Computed values

a mean-field microkinetic model on optB88-vdW//rev-vdW-DF2 (worse than guessing on published processes) run on thermal ALD of Ru on Ru(10-11) from Ru(Me-amd)2(CO)2, then B2H6, doses: 10 Pa for 2 s then 100 Pa for 10 s, with 5 s purges, Me-amd: N,N'-dimethylacetamidinate (remark: this model missed its lab check; the precursor already loosens a ligand as it lands; the model has no sink for the precursor's carbon, so any that stays limits growth; no growth of Ru, with solid B favoured; that may be false, as this functional puts deposition too far uphill) finished: net growth per cycle (GPC) of Ru at 100 °C = 0.00 atoms/nm², net growth per cycle (GPC) of Ru at 200 °C = 0.00 atoms/nm², net growth per cycle (GPC) of Ru at 300 °C = 0.00 atoms/nm², net growth per cycle (GPC) of Ru at 400 °C = 0.00 atoms/nm²